Computed values

According to r²SCAN shifted to the HSE06 gap, SrBi2O3(TeO3) (R3) has a RI (long-wavelength limit) of 2.17, an electronic part of the relative permittivity (εel) of 4.71, a 589 nm refractive index of 2.26, a Δn (long-wavelength limit) of 0.130, a birefringence at a wavelength of 589 nm of 0.148 and an Abbe number of 17. At the r2SCAN meta-GGA level, Sc6OsTe2 (P-62m) shows a 450 nm reflectance of 42 %, a 550 nm reflectance of 40 %, a 633 nm reflectance of 54 % and a 650 nm reflectance of 56 %.